First-principles data

* HfPd2Cu (Pmmn): r2SCAN meta-GGA Hf 5d electron count per atom (filled states) 2.9, occupied Hf 5d band center relative to the Fermi level -2.98 eV, Pd 4d electron count per atom (filled states) 9.2, occupied Pd 4d band center relative to the Fermi level -3.59 eV, Cu 3d electron count per atom (filled states) 9.7, occupied Cu 3d band center relative to the Fermi level -3.03 eV
* tungsten disulphide (WS2) (P-6m2, hexagonal): r²SCAN+rVV10 W 5d electron count per atom (filled states) 4.9, tungsten 5d band centre (filled states only, valence band top at zero) -3.74 eV, S 3p electron count per atom (filled states) 4.3, sulfur 3p band centre (filled states only, valence band top at zero) -3.96 eV
* Ce3Pb2Sn5 (Cmmm, orthorhombic): r2SCAN meta-GGA Ce 5d electron count per atom (filled states) 2.3, occupied Ce 5d band center relative to the Fermi level -2.36 eV, Ce 4f electron count per atom (filled states) 1.2, occupied Ce 4f band center relative to the Fermi level -0.39 eV, Pb 6s electron count per atom (filled states) 1.6, occupied Pb 6s band center relative to the Fermi level -8.55 eV
* YRe4Si2 (P42/mnm): r2SCAN meta-GGA Y 4d electron count per atom (filled states) 2.2, occupied Y 4d band center relative to the Fermi level -2.87 eV, Re 5d electron count per atom (filled states) 6.0, occupied Re 5d band center relative to the Fermi level -3.08 eV, Si 3p electron count per atom (filled states) 2.9, occupied Si 3p band center relative to the Fermi level -4.12 eV
* CaZn3F8 (Cm): r2SCAN meta-GGA Zn 3d electron count per atom (filled states) 10, zinc 3d band centre (filled states only, valence band top at zero) -3.06 eV, F 2p electron count per atom (filled states) 5.8, fluorine 2p band centre (filled states only, valence band top at zero) -2.73 eV
* Ba2As6O11 (P1, triclinic): r2SCAN meta-GGA Ba 5p electron count per atom (filled states) 5.9, barium 5p band centre (filled states only, valence band top at zero) -10.90 eV, As 4s electron count per atom (filled states) 1.3, arsenic 4s band centre (filled states only, valence band top at zero) -7.07 eV, As 4p electron count per atom (filled states) 1.8, arsenic 4p band centre (filled states only, valence band top at zero) -3.92 eV
* YInSe3 (R3m, rhombohedral): r²SCAN+rVV10 Y 4d electron count per atom (filled states) 1.8, In 5s electron count per atom (filled states) 1.0, indium 5s band centre (filled states only, valence band top at zero) -6.21 eV, In 5p electron count per atom (filled states) 1.5, Se 4p electron count per atom (filled states) 4.6, selenium 4p band centre (filled states only, valence band top at zero) -1.94 eV
* La3Pt8Sn (R3m): r2SCAN meta-GGA La 5d electron count per atom (filled states) 2.2, occupied La 5d band center relative to the Fermi level -3.42 eV, La 4f electron count per atom (filled states) 0.2, occupied La 4f band center relative to the Fermi level -2.47 eV, Pt 5d electron count per atom (filled states) 8.9, occupied Pt 5d band center relative to the Fermi level -3.43 eV